First-principles data

PBEsol run on TiAg₂Al intermetallic, film, in (110) orientation,, about 8 Å thick finished: net moment = 0.3 μB per atom
LDA run on tetragonal yttrium copper silicide (YCuSi) [P4/nmm], neutral Cu vacancy defect, 24-atom cell, from the pure elements (remark: doubtful: it includes the strain energy of another functional's geometry) finished: defect formation energy = 1.2 eV
r2SCAN run on tin molybdenum selenide (SnMoSe₄), isolated sheet finished: work function = 5.5 eV
optB88-vdW run on rhombohedral Mo₃Co₃Al₂ intermetallic [R32] finished: density of states within about 0.2 eV of the Fermi level = 0.885 states/eV per atom
MACE-MPA-0+D3(BJ) (machine-learned potential) run on orthorhombic beryllium cadmium selenide (BeCdSe₂) [Pna2₁] finished: volume = 22 Å³ per atom
r2SCAN run on TaPd2 [Immm], Au substituting for Pd, 1 in 18 finished: substitution energy = 0.3 eV
r2SCAN run on rhombohedral V₇Ni₆ intermetallic [R-3m], Nb atom occupying a vanadium lattice site (6-fold site), 1 in 28 finished: substitution energy = 0.7 eV
PBEsol run on cubic potassium hexafluorogermanate (K₂GeF₆) [Fm-3m] finished: energy of formation = -2.8 eV per atom [observed: K2GeF6 (P-3m1): formation enthalpy -2603 kJ/mol (298 K)]
r2SCAN run on tetragonal BaLa₃ intermetallic [P4/mmm] finished: lattice constant a = 3.822 Å, lattice constant c = 11.44 Å, density = 5.507 g/cm³, mean distance to the nearest neighbour = 3.692 Å, shortest distance between two atoms = 3.648 Å
r2SCAN run on rhombohedral Hf₂CSn [R-3m], neutral C vacancy defect, 28-atom cell, from the pure elements finished: defect formation energy = 3.3 eV
HSE06 run on monoclinic potassium calcium bromide (K₂CaBr₄) [C2/m] finished: energy of formation = -2.1 eV per atom
r2SCAN run on monoclinic Al₄Ga₆ScYN₁₂ [C2] finished: volume = 12 Å³ per atom
BLYP+D3 run on trigonal GaIn₅P₃Sb₃ [P3m1], Sn atom occupying a Sb lattice site (site 1 of 3), 1 in 9 (remark: doubtful: it includes the strain energy of another functional's geometry) finished: substitution energy = 0.7 eV
HSE06 run on rhombohedral Ca₄Mg₃ intermetallic [R-3], (10-10) facet, 8.6 Å film (remark: doubtful: it includes the strain energy of another functional's geometry) finished: surface energy = 0.6 J/m²
r2SCAN+D3(BJ) run on SbSe2 [C2/m], sheet, 1 layer finished: ionization potential = 5.2 eV
PBEsol run on AgScP₂Se₆, Te atom occupying a Se lattice site in a sheet, 1 in 18 finished: electron affinity = 4.0 eV